mTASK gives PbCdSe2 (P3m1) an electron effective mass m* of 0.42 m₀.

PBEsol predicts that Al4NP2As (P-4m2) has an electron effective mass m* of 0.19 m₀.

LDA gives the sodium lithium gold carbide NaLi2Au3C6 (R32) an electron effective mass m* of 0.21 m₀.

optB88-vdW gives LaNaOS (P4/nmm) an electron effective mass m* of 0.38 m₀.

PBEsol predicts that the barium strontium cadmium antimonide BaSrCdSb2 (Cm) has an electron effective mass m* of 0.13 m₀.

HSEsol predicts that NaLiCdO2 (C2/m) has an electron effective mass m* of 0.38 m₀.

rVV10 predicts that Hf3TeSe5 (P31m) has an electron effective mass m* of 0.44 m₀.

r2SCAN predicts that the yttrium aluminum gallium nitride YAl2Ga2N5 (R3m) has an electron effective mass m* of 0.26 m₀.

HSE06+D3(BJ) predicts that the gallium aluminum sulfide Ga7AlS8 (P3m1) has an electron effective mass m* of 0.65 m₀.

optB88-vdW gives Mg2SiGeN4 (Pc) an electron effective mass m* of 0.31 m₀.

HSE06 gives the yttrium palladium arsenide YPdAs (F-43m) an electron effective mass m* of 0.41 m₀.

TM predicts that the lanthanum yttrium vanadium oxide LaYV2O8 (I-4m2) has an electron effective mass m* of 1.19 m₀.

PBEsol predicts that MgCu2SiS2TeSe (P1) has an electron effective mass m* of 0.18 m₀.

TM gives the silver gallium aluminum sulfide AgGa4AlS8 (P-42m) (remark: doubtful: the cell isn't fully relaxed) an electron effective mass m* of 0.26 m₀.

GLLB-SC gives the calcium magnesium telluride Ca2MgTe3 (P-3m1) an electron effective mass m* of 0.38 m₀.

r2SCAN predicts that Pb2Sb2O4IBr (Pm) has an electron effective mass m* of 0.87 m₀.